Pnma PtSi(100) on P42/nmc ZrO2(001) was studied in r2SCAN+rVV10 (remark: this method failed a lab check: work of separation), where its interface separation energy equals 1.27 J/m2.
Within r2SCAN+rVV10, Li(110) on Ta2C(01−11) (anti-CdI2 structure) is found to have a work of interfacial separation per unit area of 2.13 J/m2, a W_ad (capped at 2γ_metal) of 1.10 J/m2, a contact angle (CA) of 0 deg and an equilibrium interfacial distance d_0 of 2.15 angstrom.
Within r2SCAN+rVV10, NaYS2(0001) [R-3m] on a BAs(111)B [F-43m] substrate is found to have an interface separation energy of 0.362 J/m2 and a minimum distance across the interface d_min of 2.86 angstrom.
Within r2SCAN+rVV10, I4/mmm ZrH2(101) on P63mc CdSe(10-10) (remark: this method failed a lab check: work of separation) is found to have an interface separation energy of 0.953 J/m2.
W(110) bonded to polar orthorhombic hafnia-structured HfO2(110) was studied in r2SCAN+rVV10 (remark: this method failed a lab check: a work of adhesion's change between two substrates), where its work of interfacial separation per unit area equals 2.00 J/m2, its W_ad (capped at 2γ_metal) equals 2.00 J/m2 and its contact angle (CA) equals 119 deg.
Pnma IrSi(101) on Fm-3m MgO(100) was studied in r2SCAN+rVV10 (remark: this method failed a lab check: work of separation), where its interface separation energy equals 0.946 J/m2.
Within r2SCAN+rVV10, MgF2(100) [P4_2/mnm] on an Al2O3(100) [C2/m] substrate is found to have an interface separation energy of 0.809 J/m2, a minimum distance across the interface d_min of 1.86 angstrom and an interfacial dipole of 1.03 eV.
Within r2SCAN+rVV10, NdSb(100) [Fm-3m] on a CoSi2(111) [Fm-3m] substrate is found to have an interface separation energy of 1.57 J/m2, a minimum distance across the interface d_min of 2.73 angstrom and a work function of NdSb minus that of CoSi2 of -1.24 eV.
P42/mnm Ti2N(111) on Fddd TiSi2(111) was studied in r2SCAN+rVV10, where its interface separation energy equals 3.33 J/m2, its minimum distance across the interface d_min equals 1.87 angstrom and its work function of Ti2N minus that of TiSi2 equals -0.274 eV.
Within r2SCAN+rVV10, CoF2(101) [P4_2/mnm] on a Mg3Sb2(01-11) [P-3m1] substrate, coincidence cell 4 is found to have an interface separation energy of 1.49 J/m2, a minimum distance across the interface d_min of 1.94 angstrom and an interfacial dipole of -0.606 eV.
Within r2SCAN+rVV10, Gd3BiO3(100) [C2/m] on an IrP3(110) [Im-3] substrate is found to have an interface separation energy of 1.63 J/m2, a minimum distance across the interface d_min of 2.00 angstrom and an interfacial dipole of -1.12 eV.
Within r2SCAN+rVV10, Fm-3m Pt(100) on I41/amd WB(001) is found to have an interface separation energy of 4.90 J/m2, a minimum distance across the interface d_min of 2.07 angstrom and a work function of Pt minus that of WB of 1.18 eV.
Within r2SCAN+rVV10, P21 HfZrO4(001) [ferroelectric hafnia (100)] on Pnma GeS(001) is found to have an interface separation energy of 0.455 J/m2, a minimum distance across the interface d_min of 2.63 angstrom and an interfacial dipole of 0.612 eV.
Pt(111) [Fm-3m] on a HoRh(100) [Pm-3m] substrate, coincidence cell 4 was studied in r2SCAN+rVV10, where its interface separation energy equals 4.84 J/m2, its minimum distance across the interface d_min equals 2.68 angstrom and its work function of Pt minus that of HoRh equals 2.23 eV.
Sn(110) [I4_1/amd] on a ScSb(100) [Fm-3m] substrate, coincidence cell 2 was studied in r2SCAN+rVV10, where its interface separation energy equals 1.03 J/m2, its minimum distance across the interface d_min equals 2.96 angstrom and its work function of Sn minus that of ScSb equals 0.182 eV.
Fm-3m NaCl(100) on Cmc21 Bi2SiO5(100) was studied in r2SCAN+rVV10, where its interface separation energy equals 0.728 J/m2, its minimum distance across the interface d_min equals 2.29 angstrom and its interfacial dipole equals -1.13 eV.
Within r2SCAN+rVV10, NaMgAs(001) [P4/nmm] on a CuFeO2(01-12) [R-3m] substrate is found to have an interface separation energy of 0.579 J/m2, a minimum distance across the interface d_min of 2.40 angstrom and an interfacial dipole of -1.94 eV.
Within r2SCAN+rVV10, SrS2(001) [I4/mcm] on a CuInSe2(110) [I-42d] substrate is found to have an interface separation energy of 0.879 J/m2 and a minimum distance across the interface d_min of 2.24 angstrom.
Within r2SCAN+rVV10, CaZn2P2(0001) [P-3m1] on a CaF2(111) [Fm-3m] substrate is found to have an interface separation energy of 0.829 J/m2, a minimum distance across the interface d_min of 2.16 angstrom and an interfacial dipole of 1.04 eV.
Au(001) bonded to Sc2O3(110) was studied in r2SCAN+rVV10 (remark: this method failed a lab check: a work of adhesion's change between two substrates), where its work of interfacial separation per unit area equals 0.930 J/m2, its W_ad (capped at 2γ_metal) equals 0.930 J/m2 and its contact angle (CA) equals 109 deg.
GeTe(11-20) [R3m] on a MgSc2S4(110) [Fd-3m] substrate was studied in r2SCAN+rVV10, where its interface separation energy equals 0.575 J/m2, its minimum distance across the interface d_min equals 2.45 angstrom and its interfacial dipole equals 0.254 eV.
Within r2SCAN+rVV10, VRh3(100) [Pm-3m] on a HoAs(100) [Fm-3m] substrate is found to have an interface separation energy of 2.80 J/m2, a minimum distance across the interface d_min of 2.52 angstrom and a work function of VRh3 minus that of HoAs of 1.07 eV.
Within r2SCAN+rVV10, LiBr(100) [Fm-3m] on a Cu2ZnSnS4(001) [I-4] substrate, coincidence cell 2 is found to have an interface separation energy of 0.524 J/m2, a minimum distance across the interface d_min of 2.57 angstrom and an interfacial dipole of -0.855 eV.
Within r2SCAN+rVV10, CuI(111)A [F-43m] on an Al2O3(0001) [R-3c] substrate, coincidence cell 2 is found to have an interface separation energy of 0.557 J/m2, a minimum distance across the interface d_min of 2.05 angstrom and an interfacial dipole of 0.540 eV.
Within r2SCAN+rVV10, Au(100) [Fm-3m] on a LaSb(100) [Fm-3m] substrate is found to have an interface separation energy of 1.83 J/m2, a minimum distance across the interface d_min of 2.80 angstrom and a work function of Au minus that of LaSb of 1.21 eV.
Im-3m Na(100) on Fm-3m CaO(100) was studied in r2SCAN+rVV10 (remark: this method failed a lab check: work of separation), where its interface separation energy equals 0.310 J/m2.
F-43m GaAs(111)B on P63mc CdS(0001)A, fit 2 was studied in r2SCAN+rVV10, where its interface separation energy equals 1.58 J/m2, its minimum distance across the interface d_min equals 2.37 angstrom and its interfacial dipole equals 0.552 eV.
Within r2SCAN+rVV10, Pt(111) [Fm-3m] on a Ge2As2Te5(0001) [P-3m1] substrate (remark: this method failed a lab check: work of separation) is found to have an interface separation energy of 1.73 J/m2.
LiPd(10-10) [P-6m2] on a Sn(100) [I4_1/amd] substrate, coincidence cell 3 was studied in r2SCAN+rVV10, where its interface separation energy equals 2.52 J/m2, its minimum distance across the interface d_min equals 2.62 angstrom and its work function of LiPd minus that of Sn equals 0.422 eV.
Within r2SCAN+rVV10, ThO2(110) [Fm-3m] on a CuInS2(101) [I-42d] substrate, coincidence cell 2 is found to have an interface separation energy of 0.820 J/m2, a minimum distance across the interface d_min of 2.02 angstrom and an interfacial dipole of -1.71 eV.
Sn(101) [I4_1/amd] on a V3Sb(111) [Pm-3n] substrate was studied in r2SCAN+rVV10, where its interface separation energy equals 2.71 J/m2, its minimum distance across the interface d_min equals 2.66 angstrom and its work function of Sn minus that of V3Sb equals 0.211 eV.
Cd(0001) bonded to TiAl-terminated Ti3AlN(001) was studied in r2SCAN+rVV10, where its work of interfacial separation per unit area equals 1.67 J/m2, its W_ad (capped at 2γ_metal) equals 0.919 J/m2, its contact angle (CA) equals 0 deg and its equilibrium interfacial distance d_0 equals 2.46 angstrom.